{"compound": "the gas-phase dissociative ionization e⁻ + In(vinyl)2 → In(vinyl) + C2H3⁺ + 2 e⁻", "method": "CCSD(T)//ωB97X-D3(BJ)", "remark": "not checked against measurements", "thermodynamic threshold (T = 0 K) [eV]": 9.97}
{"compound": "the gas-phase ion-pair formation e⁻ + AsOBr3 → AsOBr2⁺ (rearranged) + Br⁻ + e⁻", "method": "r2SCAN-D4//ωB97X-D3(BJ)", "remark": "not checked against measurements", "thermodynamic threshold (T = 0 K) [eV]": 8.05}
{"compound": "formation of the CF₃⁺/WF₅⁻ ion pair in electron collisions with free W(CF₃)F₅ molecules", "method": "PBE0-D3(BJ)//ωB97X-D3(BJ)", "remark": "not checked against measurements", "thermodynamic threshold (T = 0 K) [eV]": 8.52}
{"compound": "gas-phase dissociative ionization e⁻ + Ni(CO)2(SMe2) → Ni(CO)(SMe2) + CO⁺ + 2 e⁻", "method": "B2GP-PLYP-D3(BJ)//ωB97X-D3(BJ)", "remark": "not checked against measurements", "thermodynamic threshold (T = 0 K) [eV]": 15.79}
{"compound": "dissociative ionization of gas-phase ZnHCl by electron impact to give ZnCl⁺ + H + 2e⁻", "method": "B2GP-PLYP-D3(BJ)//ωB97X-D3(BJ)", "remark": "not checked against measurements", "thermodynamic threshold (T = 0 K) [eV]": 12.20}
{"compound": "electron-impact fragmentation of SiF₃(OH) gas into the cation SiF₂(OH)⁺ and the atomic anion F⁻", "method": "PBE0-D3(BJ)//ωB97X-D3(BJ)", "remark": "not checked against measurements", "thermodynamic threshold (T = 0 K) [eV]": 11.88}
{"compound": "gas-phase dissociative ionization e⁻ + GeH2(NMe3) → GeH(NMe3) + H⁺ + 2 e⁻", "method": "ωB97M-V//ωB97X-D3(BJ)", "remark": "not checked against measurements", "thermodynamic threshold (T = 0 K) [eV]": 16.48}
{"compound": "gas-phase electron-impact dissociative ionization ZrBr₂ + e⁻ → Br⁺ + ZrBr + 2e⁻", "method": "PBE0-D3(BJ)//ωB97X-D3(BJ)", "remark": "not checked against measurements; a ground state's spin is unsure", "thermodynamic threshold (T = 0 K) [eV]": 16.37}